## zircon-type TiSiO$_{4}$
a calculation of effective masses (r2SCAN on HSE06's structure, without spin-orbit coupling) results
energy of the lowest opposite-spin conduction state above the conduction band minimum: 0.00 eV
vertical energy gap from the conduction band edge to the next band up: 0.14 eV
minimum splitting between the top two valence bands near the VBM: 0.26 eV
hole effective mass in the lightest direction: 1.54 m0
hole effective mass in the heaviest direction: 4.21 m0
splitting between the spin-up and spin-down valence band maxima: 0.00 eV

## ordered Ga$_{0.2}$Al$_{0.8}$Sb (Imm2, no. 44)
a calculation of effective masses (r2SCAN on HSE06's structure, without spin-orbit coupling) results
energy of the lowest opposite-spin conduction state above the conduction band minimum: 0.00 eV
vertical energy gap from the conduction band edge to the next band up: 0.47 eV
minimum splitting between the top two valence bands near the VBM: 0.00 eV
hole effective mass in the lightest direction: 0.34 m0
hole effective mass in the heaviest direction: 0.40 m0
splitting between the spin-up and spin-down valence band maxima: 0.00 eV

## Ga2AlAsTe3 (Cm)
a calculation of effective masses (r2SCAN on HSE06's structure, without spin-orbit coupling) results
energy of the lowest opposite-spin conduction state above the conduction band minimum: 0.00 eV
vertical energy gap from the conduction band edge to the next band up: 0.69 eV
minimum splitting between the top two valence bands near the VBM: 0.69 eV
hole effective mass in the lightest direction: 0.23 m0
hole effective mass in the heaviest direction: 10.45 m0
splitting between the spin-up and spin-down valence band maxima: 0.00 eV

## Zr$_{3}$GeO$_{8}$ (I$\bar{4}$2m, no. 121)
a calculation of effective masses (r2SCAN on HSE06's structure, without spin-orbit coupling) results
energy of the lowest opposite-spin conduction state above the conduction band minimum: 0.00 eV
vertical energy gap from the conduction band edge to the next band up: 0.16 eV
minimum splitting between the top two valence bands near the VBM: 0.00 eV
hole effective mass in the lightest direction: 2.29 m0
hole effective mass in the heaviest direction: 2.83 m0
splitting between the spin-up and spin-down valence band maxima: 0.00 eV